DFT results

| Formula | System | Functional | Remark | Result |
|---|---|---|---|---|
| SiO₂ in non-crystalline form | one NH3 molecule, static structure, most stable location in one simulation box, center-to-nearest-atom distance in undisturbed glass: 2.29 Å, shortest contact: H···O 1.88 Å | r²SCAN+rVV10 | a learned potential made the glass | 7th highest harmonic normal-mode frequency of the gas species with the glass network fixed 780 cm^-1; 8th highest harmonic normal-mode frequency of the gas species with the glass network fixed 760 cm^-1; 9th highest harmonic normal-mode frequency of the gas species with the glass network fixed 390 cm^-1; 10th highest harmonic normal-mode frequency of the gas species with the glass network fixed 320 cm^-1; 11th highest harmonic normal-mode frequency of the gas species with the glass network fixed 280 cm^-1; 12th highest harmonic normal-mode frequency of the gas species with the glass network fixed 250 cm^-1 |
| first intermediate in the aqueous cleavage of the Si-O bond of Si(OH)F2-OSiH3 (a cluster model of SiO2) by F⁻ | 6 further explicit waters, etchant at 1 mol/L, associative path; at this point: adduct | B3LYP-D4/C-PCM | - | length of the Si–O bond to the leaving group 1.675 Å |